Calculated properties

Task: estimate the r2SCAN+rVV10 result for TiCo3S5 [P21/c, monoclinic].
Answer: crystallographic density Dx 4.87 g/cm^3, energy above the convex hull of competing phases 38 meV/atom, E_coh 4.74 eV per atom and electronic density of states at the Fermi level N(EF) 0.16 per eV per atom

Task: estimate the r2SCAN meta-GGA result for IrNiMnScY [P21/m, monoclinic].
Answer: crystallographic density Dx 8.02 g/cm^3, energy above the convex hull of competing phases 28 meV/atom, E_coh 5.23 eV per atom and electronic density of states at the Fermi level N(EF) 0.51 per eV per atom

Task: estimate the r2SCAN meta-GGA result for NbFeO4 [C2/m, monoclinic].
Answer: crystallographic density Dx 4.62 g/cm^3, energy above the convex hull of competing phases -4 meV/atom and E_coh 6.14 eV per atom

Q: What does r2SCAN meta-GGA give for Cu10In4Ga5AlS20 [I-4]?
A: The crystallographic density Dx is 4.48 g/cm^3, the energy above the convex hull of competing phases is 5 meV/atom and the E_coh is 3.84 eV per atom.